At the GGA-PBEsol level, a neutral O vacancy (site 1 of 2) in iridium oxide (space group Cmmm) (24-atom supercell at +1% equibiaxial strain parallel to (110), O-rich growth conditions) shows a defect formation energy of 3.67 eV. According to PW91, Zr3CN2(010) (space group Immm) (d_slab = 9.3 Å) has a calculated energy gap of 0.00 eV. According to LDA, PbMg(100) (space group Pmma) (d_slab = 8.0 Å) has an E_vac − E_F of 3.67 eV. At the PBE+SOC level, indium(I) iodide(010) (space group Cmcm) (d_slab = 6.2 Å) shows an electron affinity (EA) of 2.70 eV. At the GGA-PBE level, O3-type sodium cobalt oxide(11-20) (d_slab = 8.7 Å) shows an E_vac − E_F of 3.36 eV. At the GGA-PBEsol level, Al2GaInSeS5 (space group Pm) shows a Se–neighbour distance averaged over the 2 closest atoms of 2.329 Å and a S–neighbour distance averaged over the 2 closest atoms of 2.337 Å. At the GGA-PBEsol level, a neutral S vacancy (site 2 of 4) in a sheet of TaZr2HfS8 (24 atoms per supercell) shows an E_vac − E_F of 5.09 eV. At the GGA-PBE level, FeCo (space group R-3m) shows a density of electronic states g(E) within roughly 0.2 eV on either side of the Fermi level of 1.179 states/eV per atom, an average band velocity magnitude at E_F of 2.780 10⁵ m/s, a spin polarization near E_F of -38.95 % and a highest spin moment of any atom of 2.356 Bohr magnetons. When FeCo (Pm-3m) is measured, the ordered moment is 2.9 μB (for Fe). According to PET-MAD-S 1.6 (machine-learned potential), Sn2GeSeTe2 (space group Cm) has an E_f of -0.23 eV atom⁻¹. At the PBE+D3(BJ) level, MoCrO6 (space group Pm) shows an E_f of -1.77 eV atom⁻¹. According to GGA-PBEsol, a nanosheet of WReSn2S8 has an E_vac − E_F of 5.64 eV. According to GGA-PBE, La2CoRuO6 (space group P21/c) has a cell volume per atom of 12.6 Å3/atom. According to GGA-PBEsol, GaIn3As2Sb2 (space group Pmm2) has a cell volume per atom of 29.9 Å3/atom. At the HSE level, 9R-zinc sulfide(11-20) (d_slab = 7.6 Å) shows an electron affinity (EA) of 2.96 eV. Experiment gives ZnS (zincblende, F-43m) an electron affinity of 3.9 eV. According to GGA-PBEsol, Nb2ZrHf3N6 (space group P3m1) has a density of electronic states g(E) within roughly 0.4 eV on either side of the Fermi level of 0.336 states/eV per atom. According to revPBE, a neutral As-on-Al antisite (site 3 of 3) in In2Al3As5 (space group Cm) (30-atom cell, from the pure elements) (remark: doubtful: it includes the strain energy of another functional's geometry) has a defect formation energy of 2.16 eV. According to r2SCAN+D3(BJ), a nanosheet of magnesium chloride (space group Pmma) (2-layer stack) has a hole conductivity effective mass (directional harmonic mean) of 1.100 mₑ. At the r²SCAN level, Ti2PbCaO6 (space group Pmm2) (remark: doubtful: it includes the strain energy of another functional's geometry) shows an E_f of -3.01 eV atom⁻¹. At the vdW-DF2 level, a nanosheet of epsilon-gallium telluride (1-layer) shows an electron affinity (EA) of 3.91 eV. According to r²SCAN, ordered Ta0.5Nb0.5C(110) (space group P4/mmm) (d_slab = 8.9 Å) (remark: doubtful) has a density of electronic states g(E) within roughly 0.2 eV on either side of the Fermi level of 0.393 states/eV per atom. At the GGA-PBEsol level, a neutral Pt antisite on the Te site in PtSeTe (space group P3m1) (27 atoms per supercell) shows an avg. 1NN radial relaxation around the defect (+ outward, − inward) of -0.094 Å and a largest displacement of a host atom of 0.249 Å. At the r²SCAN level, a nanosheet of ordered Hf0.5Zr0.5S2 (space group P2/m) (1-layer) shows an electron affinity (EA) of 5.26 eV. According to PET-OMat-S (machine-learned potential), AuCoSi4 (space group R-3m) has a cell volume per atom of 15.3 Å3/atom. At the LDA level, PdRuLa7Te2 (space group Cm) shows a density of electronic states g(E) within roughly 0.4 eV on either side of the Fermi level of 1.034 states/eV per atom.